Task: estimate the r²SCAN result for an In atom (bonded to 5 O; 3.20 Å from the defect) at an O vacancy holding one H (charge -1; as H on metal; the missing O was bonded to 1 In, 1 Ga and 1 Zn; nearest metals In at 1.6 Å, Ga at 1.7 Å, Zn at 2.5 Å, Zn at 2.7 Å and Ga at 3.7 Å) in amorphous-phase InGaZnO4 (remark: not checked against measurements; a learned potential made the glass; metals trap two of the electrons, and in HSE06 such forms are almost never as stable as charge +1; without the cell's charged background, about 0.2 eV higher per unit of positive charge; with the core hole its sign may differ).
Answer: initial-state contribution to the In 1s binding energy shift from the average over In atoms in the defect-free film -0.08 eV and initial-state ΔBE(In 1s) vs. the same atom without the defect -0.48 eV

Q: What does DD-RSH-CAM give for the Ba_Hf defect in ferroelectric orthorhombic HfO2?
A: The full width at half maximum of the emission band at room temperature for electron capture at charge -1 is 0.82 eV.

Task: estimate the r²SCAN result for a nearest-neighbor C_Si–Ga_Si pair in low quartz (O2Si) (charge -1, C1 symmetry, local vibrational mode: the 2nd highest of 5, in a phonon gap) (remark: its lab check passed, but had no case like this).
Answer: ¹²C→¹³C isotope shift of the harmonic frequency for the defect's C atom -12.4 cm-1

Q: What does r2SCAN+rVV10 give for the etch step *Ru + *Cl → RuCl(g) (the Ru is an adatom, and takes Cl from the terrace) on Ru(0001) with a terrace Cl coverage of 1.0 nm⁻² (1.01 nm^2 surface supercell) (remark: a structure isn't fully relaxed)?
A: The ruthenium-chlorine distance in the transition-state geometry, for the bond that forms is 2.80 Å, the Ru–Cl separation at the saddle point (shortest of 3 bonds broken in the reaction) is 2.42 Å, the Ru–Cl separation at the saddle point (longest of 3 bonds broken in the reaction) is 3.62 Å and the lower bound on the barrier's imaginary frequency along the reaction coordinate at the transition state is 85 cm-1.

Task: estimate the r2SCAN+rVV10 result for the reaction Si-H* + butanal → Si-(butanal·H)* on Si(100)-(2×1) with H-Si-Si-H surface dimers (one H per dimer atom) (simulation cell cross-section 1.18 nm²).
Answer: H–C separation at the saddle point for the bond that forms 1.39 Å, O–Si separation at the saddle point for the bond that forms 2.17 Å, Si–H separation at the saddle point for the bond that breaks 1.63 Å, lower bound for the imaginary normal-mode frequency of the first-order saddle point 465 cm-1 and zero-point energy correction to the transition-state energy relative to the separated reactants 0.03 eV